| formula | space group | theory | result |
|---|---|---|---|
| Ga1 La1 Mg2 O5 | Pmc2$_{1}$, no. 26 | r2SCAN | D$_{calc}$ 5.66 g/cm^3; E$_{compound}$ − E$_{competing}$ phases 92 meV per atom; cohesive energy 5.59 eV atom⁻¹ |
| Mn3Zn2Ge5 | Amm2 | r2SCAN | D$_{calc}$ 6.10 g/cm^3; E$_{compound}$ − E$_{competing}$ phases 54 meV per atom; cohesive energy 3.25 eV atom⁻¹; D(E$_{F}$) 0.29 per eV per atom |
| Na2 Pb1 Tc1 | R3m, no. 160 | r2SCAN | D$_{calc}$ 5.65 g/cm^3; E$_{compound}$ − E$_{competing}$ phases 61 meV per atom; cohesive energy 2.93 eV atom⁻¹; D(E$_{F}$) 0.53 per eV per atom |
| C3 Fe1 Hf4 | P6$_{3}$/mmc, no. 194 | r2SCAN | D$_{calc}$ 12.04 g/cm^3; E$_{compound}$ − E$_{competing}$ phases 174 meV per atom; cohesive energy 7.34 eV atom⁻¹; D(E$_{F}$) 0.34 per eV per atom |
| Bi1 O5 Sr3 | P1, no. 1 | r2SCAN | D$_{calc}$ 5.93 g/cm^3; E$_{compound}$ − E$_{competing}$ phases 22 meV per atom; cohesive energy 4.86 eV atom⁻¹ |
| Al3 Bi1 Te6 | P$\bar{1}$, no. 2 | r²SCAN+rVV10 | D$_{calc}$ 5.16 g/cm^3; E$_{compound}$ − E$_{competing}$ phases 112 meV per atom; cohesive energy 3.23 eV atom⁻¹ |
| Co1 Cu1 Fe1 N4 Ni1 Sr2 | P1, no. 1 | r2SCAN | D$_{calc}$ 5.62 g/cm^3; E$_{compound}$ − E$_{competing}$ phases 74 meV per atom; cohesive energy 4.44 eV atom⁻¹; D(E$_{F}$) 0.18 per eV per atom |
| N4 Nb1 Sc1 Zn2 | Pm, no. 6 | r2SCAN | D$_{calc}$ 5.80 g/cm^3; E$_{compound}$ − E$_{competing}$ phases 55 meV per atom; cohesive energy 5.03 eV atom⁻¹ |